We ran r²SCAN molecular dynamics on one impact of a neutral 25 eV Ne atom on rearranged amorphous Si3N4 with F and NH (along the normal, straight-in line passing 1.77 Å from H (z = +0.7 Å) and 1.30 Å from N (z = 0), z from the top, slab at 0 K) (remark: one trajectory, not a mean; a learned potential made the glass) and found that its largest depth attained by Ne along the inward normal from the uppermost host atom (negative above it) is 0.43 angstrom, its shortest distance reached between the projectile and any fluorine atom is 1.90 angstrom, its shortest distance reached between the projectile and any hydrogen atom is 1.64 angstrom, its shortest distance reached between the projectile and any nitrogen atom is 1.53 angstrom, its shortest distance reached between the projectile and any silicon atom is 1.47 angstrom and its energy of the most energetic Si recoil in the target is 2.26 eV.
We ran PBEsol on scandium trialuminide (space group Pm-3m, No. 221) (L1_2, 8 GPa constant pressure, shear in the [11-2] direction on the (111) plane, other stress components relaxed, stress and strain referenced to the state under pressure) and found that its τ_true at shear strain γ = 21% is 8.47 GPa and its τ_true at shear strain γ = 24.5% is 7.14 GPa.
We ran HSE06+D3(BJ) on interstitial H near the interface of amorphous Al2O3 on monolayer MoS2 (5.7 Å into the amorphous Al2O3 from interface 2, bonded to 1 O at charge +1, bonded to 2 Al at charge -1, Fermi level at the VBM of monolayer MoS2, against H2 molecules) (remark: one site in one model; its depth differs with its charge; not checked against measurements) and found that its defect formation energy in charge state +1 is -2.31 eV.
We ran r²SCAN+rVV10 on a parallel MoSi2N4 bilayer halfway between AbBcBbA BcCaCcB and AbBcBbA CaAbAaC stacking (out-of-plane pressure of 8 GPa, stacking labeled bottom to top, anions in uppercase) (remark: not checked against measurements) and found that its energy (enthalpy) relative to AbBcBbA BcCaCcB stacking is 38.20 meV per unit cell and its vdW gap d_vdW (atomic plane to atomic plane) is 2.667 angstrom.
We ran transition-state theory on RPBE//r²SCAN+rVV10 on the etch step Br2(g) → Br (on 1 O) + Br (on 1 Ti) (Br2 breaking its Br-Br bond) on tetragonal SrTiO3(001) exposing a bare TiO2 surface plane (1.21 nm^2 surface supercell) (remark: not checked against measurements; a lower path may exist) and found that its log10 of the rate per empty site in s⁻¹ for gas-phase reactant at 1 Torr crossing the barrier at 25 °C is -5.3, its log10 of the rate per empty site in s⁻¹ for gas-phase reactant at 1 Torr crossing the barrier at 250 °C is -2.4, its log10 of the rate per empty site in s⁻¹ for gas-phase reactant at 1 Torr crossing the barrier at 600 °C is -0.8, its log10 of the kinetic constant in s⁻¹ for the adsorbed molecule passing over the barrier at 25 °C is 3.1 and its log10 of the kinetic constant in s⁻¹ for the adsorbed molecule passing over the barrier at 250 °C is 7.0.
When the band of the C-C stretch of CH2 bonded to C and Ru (mixed with the C-C stretch of CH3 bonded to C; the lower in wavenumber of 2 such; one mode per cell) at the reacting site after the step Ru(dmbd)(CO)3 → Ru(dmbd)(CO)2* + CO (dmbd = 2,3-dimethylbutadiene) on (0001)-oriented α-Al2O3 with a hydroxylated surface (15.3 bridging OH sites/nm²) (supercell cross-section 1.4 nm²) is calculated with PBEsol (remark: not checked against measurements; the product may have lower forms), the infrared intensity per cell for polarization perpendicular to the surface is 2.2 km/mol.
When a Cl atom (bonded to Al) of intact adsorbed AlMe2Cl on amorphous SiO2 with a surface fluorine density of 4.1 nm⁻² (adsorbed at an areal density of 0.69/nm²) is calculated with r²SCAN ΔSCF on r²SCAN+rVV10 geometries (remark: its lab check passed, but had no case like this; one small patch, and a learned potential made the glass; the surface is metastable, as it has a lower form; at best metastable, as a reacted form is lower), the binding energy Eb of the chlorine 2p3/2 level with respect to the vacuum level of the surface without adsorbates (calibrated to one measured line) is 204.45 eV.
We ran r²SCAN+rVV10//rev-vdW-DF2 on N2H4(ads) → NH2NH(ads) + H(ads) on Ir(211) with 1.6 nm⁻² of preadsorbed hexafluoroacetylacetonate (1.82 nm² cell, hfac: hexafluoroacetylacetonate) (remark: not checked against measurements) and found that its reaction energy with each species adsorbed separately is 0.03 eV.